| Crystal | Space group | Case | Theory | Remark | Result |
|---|---|---|---|---|---|
| NiY | - | thin (001)-oriented layer, about 11 Å thick, with aluminum in place of the outermost nickel | PW91 | - | density of states N(E) averaged over approximately EF ± 0.2 eV 0.993 states/eV per atom |
| CaN2 | I4/mmm | (100) surface, 3.5 Å film | r2SCAN | - | density of states N(E) averaged over approximately EF ± 0.2 eV 0.474 states/eV per atom |
| MnCoB4 | Pmm2 | (110) surface, 9.4 Å film | RPBE | - | density of states N(E) averaged over approximately EF ± 0.2 eV 0.381 states/eV per atom |
| L12 Pt3Mn | Pm-3m | (111) surface, 11.3 Å film | WC | - | density of states N(E) averaged over approximately EF ± 0.2 eV 0.933 states/eV per atom; spin polarisation near the Fermi level 7.31 %; highest spin moment of any atom 4.018 μB |
| GaSn | - | thin (100)-oriented layer, about 11 Å thick, with lead in place of the outermost tin | r2SCAN | - | density of states N(E) averaged over approximately EF ± 0.2 eV 0.532 states/eV per atom |
| zinc blende BiIn | - | (110) facet, film thickness 19.4 Å | RPBE | doubtful | density of states N(E) averaged over approximately EF ± 0.2 eV 0.053 states/eV per atom |
| orthorhombic B4Mo | Immm | - | PBE | - | density of states N(E) averaged over approximately EF ± 0.2 eV 0.084 states/eV per atom |
| BaPb3 | R-3m | (0001) surface, 14.3 Å film | PBEsol | - | density of states N(E) averaged over approximately EF ± 0.2 eV 0.458 states/eV per atom |